Computed values

Task: estimate the r2SCAN+U result for V4ZnMgO10 [No. 38].
Answer: phonon free energy Fph(50 K) 74 meV atom⁻¹, phonon free energy Fph(100 K) 73 meV atom⁻¹, phonon free energy Fph(200 K) 64 meV atom⁻¹, phonon free energy Fph(298 K) 49 meV atom⁻¹, phonon free energy Fph(600 K) -32 meV atom⁻¹ and phonon free energy Fph(1000 K) -193 meV atom⁻¹

Task: estimate the r2SCAN meta-GGA result for cubic Laves phase Zn2Hf.
Answer: phonon free energy Fph(50 K) 26 meV atom⁻¹, phonon free energy Fph(100 K) 21 meV atom⁻¹, phonon free energy Fph(200 K) 0.0 meV atom⁻¹, phonon free energy Fph(298 K) -33 meV atom⁻¹, phonon free energy Fph(600 K) -177 meV atom⁻¹ and phonon free energy Fph(1000 K) -428 meV atom⁻¹

Q: What does r2SCAN+U give for CrErTeO6 [No. 163]?
A: The phonon free energy Fph(50 K) is 74 meV atom⁻¹, the phonon free energy Fph(100 K) is 72 meV atom⁻¹, the phonon free energy Fph(200 K) is 65 meV atom⁻¹, the phonon free energy Fph(298 K) is 51 meV atom⁻¹, the phonon free energy Fph(600 K) is -28 meV atom⁻¹ and the phonon free energy Fph(1000 K) is -186 meV atom⁻¹.

Q: What does r2SCAN+rVV10 give for LiC5H3O4N2·H2O [No. 1]?
A: The phonon free energy Fph(50 K) is 182 meV atom⁻¹, the phonon free energy Fph(100 K) is 181 meV atom⁻¹, the phonon free energy Fph(200 K) is 175 meV atom⁻¹, the phonon free energy Fph(298 K) is 165 meV atom⁻¹, the phonon free energy Fph(600 K) is 114 meV atom⁻¹ and the phonon free energy Fph(1000 K) is 6 meV atom⁻¹.

Q: What does r2SCAN meta-GGA give for omeiite (OsAs2) [Pnnm]?
A: The phonon free energy Fph(50 K) is 37 meV atom⁻¹, the phonon free energy Fph(100 K) is 35 meV atom⁻¹, the phonon free energy Fph(200 K) is 21 meV atom⁻¹, the phonon free energy Fph(298 K) is -4 meV atom⁻¹, the phonon free energy Fph(600 K) is -121 meV atom⁻¹ and the phonon free energy Fph(1000 K) is -336 meV atom⁻¹.

Q: What does r2SCAN meta-GGA give for GaAgO2 [No. 122]?
A: The phonon free energy Fph(50 K) is 55 meV atom⁻¹, the phonon free energy Fph(100 K) is 51 meV atom⁻¹, the phonon free energy Fph(200 K) is 34 meV atom⁻¹, the phonon free energy Fph(298 K) is 9 meV atom⁻¹, the phonon free energy Fph(600 K) is -106 meV atom⁻¹ and the phonon free energy Fph(1000 K) is -314 meV atom⁻¹.

Q: What does r2SCAN+rVV10 give for MnSrGe [No. 129]?
A: The phonon free energy Fph(50 K) is 25 meV atom⁻¹, the phonon free energy Fph(100 K) is 21 meV atom⁻¹, the phonon free energy Fph(200 K) is 0.0 meV atom⁻¹, the phonon free energy Fph(298 K) is -33 meV atom⁻¹, the phonon free energy Fph(600 K) is -178 meV atom⁻¹ and the phonon free energy Fph(1000 K) is -430 meV atom⁻¹.

Q: What does r2SCAN meta-GGA give for GaNbO4 [P2/c]?
A: The phonon free energy Fph(50 K) is 72 meV atom⁻¹, the phonon free energy Fph(100 K) is 71 meV atom⁻¹, the phonon free energy Fph(200 K) is 64 meV atom⁻¹, the phonon free energy Fph(298 K) is 50 meV atom⁻¹, the phonon free energy Fph(600 K) is -28 meV atom⁻¹ and the phonon free energy Fph(1000 K) is -185 meV atom⁻¹.

Q: What does r2SCAN+U give for Gd2Mo2O7 [I41/a]?
A: The phonon free energy Fph(50 K) is 61 meV atom⁻¹, the phonon free energy Fph(100 K) is 59 meV atom⁻¹, the phonon free energy Fph(200 K) is 49 meV atom⁻¹, the phonon free energy Fph(298 K) is 31 meV atom⁻¹, the phonon free energy Fph(600 K) is -62 meV atom⁻¹ and the phonon free energy Fph(1000 K) is -241 meV atom⁻¹.

Q: What does r2SCAN meta-GGA give for AuIn3O6 [P-1]?
A: The phonon free energy Fph(50 K) is 61 meV atom⁻¹, the phonon free energy Fph(100 K) is 59 meV atom⁻¹, the phonon free energy Fph(200 K) is 49 meV atom⁻¹, the phonon free energy Fph(298 K) is 30 meV atom⁻¹, the phonon free energy Fph(600 K) is -62 meV atom⁻¹ and the phonon free energy Fph(1000 K) is -242 meV atom⁻¹.

Q: What does r2SCAN meta-GGA give for Er2S3 [No. 62]?
A: The phonon free energy Fph(50 K) is 35 meV atom⁻¹, the phonon free energy Fph(100 K) is 32 meV atom⁻¹, the phonon free energy Fph(200 K) is 14 meV atom⁻¹, the phonon free energy Fph(298 K) is -13 meV atom⁻¹, the phonon free energy Fph(600 K) is -140 meV atom⁻¹ and the phonon free energy Fph(1000 K) is -367 meV atom⁻¹.

Q: What does r2SCAN+U give for K2NaCoN6O12 [No. 202]?
A: The phonon free energy Fph(50 K) is 94 meV atom⁻¹, the phonon free energy Fph(100 K) is 91 meV atom⁻¹, the phonon free energy Fph(200 K) is 80 meV atom⁻¹, the phonon free energy Fph(298 K) is 61 meV atom⁻¹, the phonon free energy Fph(600 K) is -29 meV atom⁻¹ and the phonon free energy Fph(1000 K) is -197 meV atom⁻¹.

Task: estimate the r2SCAN meta-GGA result for URbO3Cl [No. 11].
Answer: phonon free energy Fph(50 K) 47 meV atom⁻¹, phonon free energy Fph(100 K) 43 meV atom⁻¹, phonon free energy Fph(200 K) 24 meV atom⁻¹, phonon free energy Fph(298 K) -5 meV atom⁻¹, phonon free energy Fph(600 K) -130 meV atom⁻¹ and phonon free energy Fph(1000 K) -354 meV atom⁻¹

Q: What does r2SCAN meta-GGA give for PdNa2Se2 [No. 36]?
A: The phonon free energy Fph(50 K) is 25 meV atom⁻¹, the phonon free energy Fph(100 K) is 20 meV atom⁻¹, the phonon free energy Fph(200 K) is -2 meV atom⁻¹, the phonon free energy Fph(298 K) is -36 meV atom⁻¹, the phonon free energy Fph(600 K) is -184 meV atom⁻¹ and the phonon free energy Fph(1000 K) is -439 meV atom⁻¹.

Q: What does r2SCAN+rVV10 give for MnSmCsSe3 [No. 63]?
A: The phonon free energy Fph(50 K) is 21 meV atom⁻¹, the phonon free energy Fph(100 K) is 15 meV atom⁻¹, the phonon free energy Fph(200 K) is -13 meV atom⁻¹, the phonon free energy Fph(298 K) is -51 meV atom⁻¹, the phonon free energy Fph(600 K) is -214 meV atom⁻¹ and the phonon free energy Fph(1000 K) is -489 meV atom⁻¹.

Task: estimate the r2SCAN meta-GGA result for Ru4Cu3CaO12 [No. 204].
Answer: phonon free energy Fph(50 K) 65 meV atom⁻¹, phonon free energy Fph(100 K) 64 meV atom⁻¹, phonon free energy Fph(200 K) 57 meV atom⁻¹, phonon free energy Fph(298 K) 41 meV atom⁻¹, phonon free energy Fph(600 K) -42 meV atom⁻¹ and phonon free energy Fph(1000 K) -208 meV atom⁻¹

Task: estimate the r2SCAN meta-GGA result for IrScO4 [No. 14].
Answer: phonon free energy Fph(50 K) 71 meV atom⁻¹, phonon free energy Fph(100 K) 69 meV atom⁻¹, phonon free energy Fph(200 K) 62 meV atom⁻¹, phonon free energy Fph(298 K) 48 meV atom⁻¹, phonon free energy Fph(600 K) -31 meV atom⁻¹ and phonon free energy Fph(1000 K) -191 meV atom⁻¹

Q: What does r2SCAN+U give for CuNi2(PO4)2 [P21/c]?
A: The phonon free energy Fph(50 K) is 88 meV atom⁻¹, the phonon free energy Fph(100 K) is 87 meV atom⁻¹, the phonon free energy Fph(200 K) is 80 meV atom⁻¹, the phonon free energy Fph(298 K) is 67 meV atom⁻¹, the phonon free energy Fph(600 K) is -6 meV atom⁻¹ and the phonon free energy Fph(1000 K) is -155 meV atom⁻¹.

Q: What does r2SCAN meta-GGA give for Cu2AgPS4 [No. 121]?
A: The phonon free energy Fph(50 K) is 39 meV atom⁻¹, the phonon free energy Fph(100 K) is 35 meV atom⁻¹, the phonon free energy Fph(200 K) is 17 meV atom⁻¹, the phonon free energy Fph(298 K) is -11 meV atom⁻¹, the phonon free energy Fph(600 K) is -139 meV atom⁻¹ and the phonon free energy Fph(1000 K) is -366 meV atom⁻¹.

Q: What does r2SCAN+rVV10 give for LaPdBi [F-43m]?
A: The phonon free energy Fph(50 K) is 17 meV atom⁻¹, the phonon free energy Fph(100 K) is 9 meV atom⁻¹, the phonon free energy Fph(200 K) is -20 meV atom⁻¹, the phonon free energy Fph(298 K) is -62 meV atom⁻¹, the phonon free energy Fph(600 K) is -235 meV atom⁻¹ and the phonon free energy Fph(1000 K) is -523 meV atom⁻¹.

Task: estimate the r2SCAN+rVV10 result for K2AsH [No. 63].
Answer: phonon free energy Fph(50 K) 56 meV atom⁻¹, phonon free energy Fph(100 K) 50 meV atom⁻¹, phonon free energy Fph(200 K) 27 meV atom⁻¹, phonon free energy Fph(298 K) -6 meV atom⁻¹, phonon free energy Fph(600 K) -146 meV atom⁻¹ and phonon free energy Fph(1000 K) -388 meV atom⁻¹

Q: What does r2SCAN meta-GGA give for chalcopyrite AlGaP2?
A: The phonon free energy Fph(50 K) is 52 meV atom⁻¹, the phonon free energy Fph(100 K) is 50 meV atom⁻¹, the phonon free energy Fph(200 K) is 39 meV atom⁻¹, the phonon free energy Fph(298 K) is 20 meV atom⁻¹, the phonon free energy Fph(600 K) is -79 meV atom⁻¹ and the phonon free energy Fph(1000 K) is -268 meV atom⁻¹.

Q: What does r2SCAN+U give for MnZnSrF6 [No. 149]?
A: The phonon free energy Fph(50 K) is 43 meV atom⁻¹, the phonon free energy Fph(100 K) is 40 meV atom⁻¹, the phonon free energy Fph(200 K) is 25 meV atom⁻¹, the phonon free energy Fph(298 K) is 1 meV atom⁻¹, the phonon free energy Fph(600 K) is -114 meV atom⁻¹ and the phonon free energy Fph(1000 K) is -325 meV atom⁻¹.

Q: What does r2SCAN+U give for Ga2MnMgO6 [No. 146]?
A: The phonon free energy Fph(50 K) is 75 meV atom⁻¹, the phonon free energy Fph(100 K) is 75 meV atom⁻¹, the phonon free energy Fph(200 K) is 69 meV atom⁻¹, the phonon free energy Fph(298 K) is 57 meV atom⁻¹, the phonon free energy Fph(600 K) is -14 meV atom⁻¹ and the phonon free energy Fph(1000 K) is -164 meV atom⁻¹.

Task: estimate the r2SCAN meta-GGA result for Mg2SrN2 [No. 164].
Answer: phonon free energy Fph(50 K) 60 meV atom⁻¹, phonon free energy Fph(100 K) 58 meV atom⁻¹, phonon free energy Fph(200 K) 50 meV atom⁻¹, phonon free energy Fph(298 K) 33 meV atom⁻¹, phonon free energy Fph(600 K) -55 meV atom⁻¹ and phonon free energy Fph(1000 K) -229 meV atom⁻¹

Q: What does r2SCAN meta-GGA give for Sr6Al7O16 [I-43d]?
A: The phonon free energy Fph(50 K) is 72 meV atom⁻¹, the phonon free energy Fph(100 K) is 70 meV atom⁻¹, the phonon free energy Fph(200 K) is 61 meV atom⁻¹, the phonon free energy Fph(298 K) is 45 meV atom⁻¹, the phonon free energy Fph(600 K) is -40 meV atom⁻¹ and the phonon free energy Fph(1000 K) is -206 meV atom⁻¹.

Task: estimate the r2SCAN meta-GGA result for CaSeO4 [Cmce].
Answer: phonon free energy Fph(50 K) 72 meV atom⁻¹, phonon free energy Fph(100 K) 70 meV atom⁻¹, phonon free energy Fph(200 K) 60 meV atom⁻¹, phonon free energy Fph(298 K) 43 meV atom⁻¹, phonon free energy Fph(600 K) -46 meV atom⁻¹ and phonon free energy Fph(1000 K) -218 meV atom⁻¹

Q: What does r2SCAN+rVV10 give for TiZrS4 [No. 10]?
A: The phonon free energy Fph(50 K) is 41 meV atom⁻¹, the phonon free energy Fph(100 K) is 38 meV atom⁻¹, the phonon free energy Fph(200 K) is 24 meV atom⁻¹, the phonon free energy Fph(298 K) is 0.0 meV atom⁻¹, the phonon free energy Fph(600 K) is -114 meV atom⁻¹ and the phonon free energy Fph(1000 K) is -325 meV atom⁻¹.

Task: estimate the r2SCAN meta-GGA result for Cs4Mg3H10 [Cmce].
Answer: phonon free energy Fph(50 K) 99 meV atom⁻¹, phonon free energy Fph(100 K) 96 meV atom⁻¹, phonon free energy Fph(200 K) 83 meV atom⁻¹, phonon free energy Fph(298 K) 65 meV atom⁻¹, phonon free energy Fph(600 K) -20 meV atom⁻¹ and phonon free energy Fph(1000 K) -182 meV atom⁻¹

Q: What does r2SCAN+rVV10 give for CuPdF4 [P21/c]?
A: The phonon free energy Fph(50 K) is 51 meV atom⁻¹, the phonon free energy Fph(100 K) is 48 meV atom⁻¹, the phonon free energy Fph(200 K) is 34 meV atom⁻¹, the phonon free energy Fph(298 K) is 12 meV atom⁻¹, the phonon free energy Fph(600 K) is -96 meV atom⁻¹ and the phonon free energy Fph(1000 K) is -295 meV atom⁻¹.

Q: What does r2SCAN meta-GGA give for Zr6Ir7Al16 [Fm-3m]?
A: The phonon free energy Fph(50 K) is 41 meV atom⁻¹, the phonon free energy Fph(100 K) is 39 meV atom⁻¹, the phonon free energy Fph(200 K) is 24 meV atom⁻¹, the phonon free energy Fph(298 K) is 0.0 meV atom⁻¹, the phonon free energy Fph(600 K) is -115 meV atom⁻¹ and the phonon free energy Fph(1000 K) is -326 meV atom⁻¹.

Q: What does r2SCAN meta-GGA give for Al5La3O12 garnet?
A: The phonon free energy Fph(50 K) is 75 meV atom⁻¹, the phonon free energy Fph(100 K) is 74 meV atom⁻¹, the phonon free energy Fph(200 K) is 67 meV atom⁻¹, the phonon free energy Fph(298 K) is 54 meV atom⁻¹, the phonon free energy Fph(600 K) is -20 meV atom⁻¹ and the phonon free energy Fph(1000 K) is -174 meV atom⁻¹.